Computed values

P1 S2 Zr2 in R-3m was studied in PBEsol, where its electrical resistivity of a square nanowire 8 nm wide at 300 K equals 59.4 μΩ cm. Within PBEsol, N5 Sc6 in C2/m is found to have an electrical resistivity of a square nanowire 8 nm wide at 300 K of 40.0 μΩ cm. Within PBEsol, HfTa3C4 in Pm-3m is found to have an electrical resistivity of a square nanowire 8 nm wide at 300 K of 21.0 μΩ cm. NdCd6 in P4/mmm was studied in PBEsol, where its electrical resistivity of a square nanowire 8 nm wide at 300 K equals 59.4 μΩ cm. As3 S1 Sc4 in Cmmm was studied in PBEsol, where its electrical resistivity of a square nanowire 8 nm wide at 300 K equals 30.0 μΩ cm. Ca1 Co2 Si2 in I4/mmm was studied in PBEsol, where its electrical resistivity of a square nanowire 8 nm wide at 300 K equals 21.1 μΩ cm. Within PBEsol, Y3InN2 in P63/mmc is found to have an electrical resistivity of a square nanowire 8 nm wide at 300 K of 29.8 μΩ cm. Ga1 Ge1 Sr1 in P63/mmc was studied in PBEsol, where its electrical resistivity of a square nanowire 8 nm wide at 300 K equals 100.6 μΩ cm. Al3 Ho4 Li1 in I4/mmm was studied in PBEsol, where its electrical resistivity of a square nanowire 8 nm wide at 300 K equals 63.9 μΩ cm. LiCu2Ga4 in P4/mmm was studied in PBEsol, where its electrical resistivity of a square nanowire 8 nm wide at 300 K equals 18.2 μΩ cm. Within PBEsol, V3W5 in P4/mmm is found to have an electrical resistivity of a square nanowire 8 nm wide at 300 K of 14.8 μΩ cm. Within PBEsol, B2 PdIn is found to have an electrical resistivity of a square nanowire 8 nm wide at 300 K of 24.0 μΩ cm.